{"compound": "MoRuCu", "space_group": "I4mm", "method": "DFT-PBEsol", "remark": "doubtful: the cell is unstable against strain in DFT", "C11 [GPa]": 251.9, "C12 [GPa]": 294.4, "C13 [GPa]": 196.5, "C33 [GPa]": 371.2, "C44 [GPa]": 135.6}
{"compound": "MoNi", "space_group": "Pm3̄m", "method": "DFT (r2SCAN)", "remark": "doubtful: the cell is unstable against strain in DFT", "C11 [GPa]": 124.0, "C12 [GPa]": 313.8, "C44 [GPa]": 75.25}
{"compound": "Zr4W", "space_group": "I4/m", "method": "EAM (force field)", "C11 [GPa]": 164.2, "C12 [GPa]": 52.68, "C13 [GPa]": 112.1, "C33 [GPa]": 178.5, "C44 [GPa]": 75.74}
{"compound": "BaCdSeTe", "space_group": "R3m", "method": "PET-MAD-S 1.6 (machine-learned potential)", "C11 [GPa]": 47.35, "C12 [GPa]": 50.02, "C13 [GPa]": 32.28, "C33 [GPa]": 64.86, "C44 [GPa]": 11.26}
{"compound": "Pd₄SbSn", "space_group": "P4mm", "method": "SevenNet-l3i5 (machine-learned potential)", "remark": "doubtful: the cell is unstable against strain in DFT", "C11 [GPa]": 137.3, "C12 [GPa]": 105.2, "C13 [GPa]": 104.4, "C33 [GPa]": 210.9, "C44 [GPa]": -58.12}
{"compound": "As₂B₄NP", "space_group": "P4̄m2", "method": "DFT-PBEsol", "remark": "doubtful: the cell is unstable against strain in DFT", "C11 [GPa]": 387.6, "C12 [GPa]": 37.69, "C13 [GPa]": 92.45, "C33 [GPa]": 352.5, "C44 [GPa]": -451.4}
{"compound": "NiTa", "space_group": "Pm3̄m", "method": "DFT (r2SCAN)", "remark": "doubtful: the cell is unstable against strain in DFT", "C11 [GPa]": 202.7, "C12 [GPa]": 239.7, "C44 [GPa]": 20.94}
{"compound": "LiMoO₄Rb", "space_group": "P6₃", "method": "DFT-PBEsol", "remark": "doubtful: the cell is unstable against strain in DFT", "C11 [GPa]": 36.78, "C12 [GPa]": 15.53, "C13 [GPa]": 14.76, "C33 [GPa]": 53.55, "C44 [GPa]": -5.44}
{"compound": "PbOsF6", "space_group": "R-3m", "method": "SevenNet-0 (machine-learned potential)", "C11 [GPa]": 73.46, "C12 [GPa]": 78.59, "C13 [GPa]": 38.82, "C33 [GPa]": 84.63, "C44 [GPa]": -2.87}
{"compound": "AuRhSnTi", "space_group": "F4̄3m", "method": "PET-MAD-S 1.6 (machine-learned potential)", "remark": "doubtful: the cell is unstable against strain in DFT", "C11 [GPa]": 158.8, "C12 [GPa]": 154.8, "C44 [GPa]": -90.37}
{"compound": "Fe₄Ga₅Mn", "space_group": "P4/mmm", "method": "MACE-MPA-0 (machine-learned potential)", "C11 [GPa]": 99.48, "C12 [GPa]": 112.0, "C13 [GPa]": 106.6, "C33 [GPa]": 157.3, "C44 [GPa]": 83.38}
{"compound": "LaSb2O4Cl", "space_group": "P4/mmm", "method": "MACE-MPA-0 (machine-learned potential)", "C11 [GPa]": 154.3, "C12 [GPa]": 84.90, "C13 [GPa]": 35.52, "C33 [GPa]": 94.32, "C44 [GPa]": -15.87}
{"compound": "bcc U", "method": "DFT-PBEsol", "remark": "doubtful: the cell is unstable against strain in DFT", "C11 [GPa]": 116.6, "C12 [GPa]": 177.7, "C44 [GPa]": 46.92}
{"compound": "Ta6C", "space_group": "P-31m", "method": "DFT-PBEsol", "remark": "doubtful: the cell is unstable against strain in DFT", "C11 [GPa]": -6.84, "C12 [GPa]": 522.4, "C13 [GPa]": 152.4, "C33 [GPa]": 353.8, "C44 [GPa]": -66.19}
{"compound": "C₃Ge₃Sn₄", "space_group": "R3m", "method": "PET-MAD-S 1.6 (machine-learned potential)", "C11 [GPa]": 119.9, "C12 [GPa]": 57.47, "C13 [GPa]": 43.56, "C33 [GPa]": 78.48, "C44 [GPa]": -5.38}
{"compound": "BY₃", "space_group": "R3̄m", "method": "PET-OMat-S (machine-learned potential)", "C11 [GPa]": 35.52, "C12 [GPa]": 37.58, "C13 [GPa]": 21.22, "C33 [GPa]": 73.86, "C44 [GPa]": 12.24}
{"compound": "CoMn₂Pb", "space_group": "F4̄3m", "method": "PET-OMat-S (machine-learned potential)", "C11 [GPa]": 65.20, "C12 [GPa]": 68.53, "C44 [GPa]": 42.89}
{"compound": "Al₅SiTe₄", "space_group": "I4/m", "method": "PET-OMat-S (machine-learned potential)", "C11 [GPa]": 41.87, "C12 [GPa]": 33.15, "C13 [GPa]": 40.54, "C33 [GPa]": 106.4, "C44 [GPa]": 29.02}
{"compound": "bcc Ti", "method": "DFT-PBEsol", "remark": "doubtful: the cell is unstable against strain in DFT", "C11 [GPa]": 100.8, "C12 [GPa]": 119.5, "C44 [GPa]": 39.19}
{"compound": "Pt₃Ta", "space_group": "Fm3̄m", "method": "MACE-MPA-0 (machine-learned potential)", "C11 [GPa]": 141.7, "C12 [GPa]": 270.5, "C44 [GPa]": 130.8}
{"compound": "CIn₂Sc₂", "space_group": "R3̄m", "method": "DFT-PBEsol", "remark": "doubtful: the cell is unstable against strain in DFT", "C11 [GPa]": 146.5, "C12 [GPa]": 58.78, "C13 [GPa]": 28.44, "C33 [GPa]": 186.5, "C44 [GPa]": -30.78}
{"compound": "CdLi₂Sn", "space_group": "F4̄3m", "system": "same cell size and shape as Li₂MgSn", "method": "SevenNet-0 (machine-learned potential)", "C11 [GPa]": 32.73, "C12 [GPa]": 36.42, "C44 [GPa]": 16.08}
{"compound": "Ti8Ni", "space_group": "I4/mmm", "method": "MACE-MPA-0 (machine-learned potential)", "C11 [GPa]": 37.06, "C12 [GPa]": 193.7, "C13 [GPa]": 99.08, "C33 [GPa]": 145.5, "C44 [GPa]": 41.69}
{"compound": "Bi₂Mn₆Ni", "space_group": "P6̄2m", "method": "PET-OMat-S (machine-learned potential)", "remark": "not the ground state", "C11 [GPa]": 38.20, "C12 [GPa]": 77.13, "C13 [GPa]": 34.54, "C33 [GPa]": 57.52, "C44 [GPa]": 16.03}
{"compound": "MoPd₅Si₄", "space_group": "P4/mmm", "method": "MACE-MPA-0 (machine-learned potential)", "C11 [GPa]": 163.2, "C12 [GPa]": 174.3, "C13 [GPa]": 176.1, "C33 [GPa]": 211.3, "C44 [GPa]": 27.92}
{"compound": "Mg", "space_group": "I4/mmm", "method": "PET-OMat-S (machine-learned potential)", "C11 [GPa]": 29.23, "C12 [GPa]": 36.25, "C13 [GPa]": 33.87, "C33 [GPa]": 44.29, "C44 [GPa]": 31.43}
{"compound": "AgBGe4N4", "space_group": "P-43m", "method": "DFT-PBEsol", "remark": "doubtful: the cell is unstable against strain in DFT", "C11 [GPa]": 32.92, "C12 [GPa]": 33.82, "C44 [GPa]": -68.85}
{"compound": "BrCsF₂", "space_group": "R3̄m", "method": "AM05", "C11 [GPa]": 15.66, "C12 [GPa]": 8.07, "C13 [GPa]": 8.46, "C33 [GPa]": 15.16, "C44 [GPa]": -0.08}
{"compound": "ScSb2", "space_group": "P4/nmm", "method": "MACE-MPA-0 (machine-learned potential)", "C11 [GPa]": 87.35, "C12 [GPa]": 61.87, "C13 [GPa]": 27.84, "C33 [GPa]": 87.18, "C44 [GPa]": -246.3, "Γ-point frequency of the computational cell's topmost phonon branch [1/cm]": 197.9}
{"compound": "SbB4P5", "space_group": "R3m", "method": "PET-MAD-S 1.6 (machine-learned potential)", "C11 [GPa]": 282.6, "C12 [GPa]": 70.01, "C13 [GPa]": 15.87, "C33 [GPa]": 140.4, "C44 [GPa]": -8.80}
{"compound": "Hf₄In₅Zn", "space_group": "P4/mmm", "method": "MACE-MPA-0 (machine-learned potential)", "remark": "doubtful: the cell is unstable against strain in DFT", "C11 [GPa]": 150.3, "C12 [GPa]": 53.89, "C13 [GPa]": 71.64, "C33 [GPa]": 112.1, "C44 [GPa]": -97.93}
{"compound": "NSc", "space_group": "P6̄m2", "method": "DFT (r2SCAN)", "remark": "doubtful: the cell is unstable against strain in DFT", "C11 [GPa]": 393.2, "C12 [GPa]": 140.7, "C13 [GPa]": 0.20, "C33 [GPa]": 651.6, "C44 [GPa]": -18.65}